First-principles data

Calculations on V3Cr (C2/m) with HSE06 yield a volume of 12.5 Å³/atom.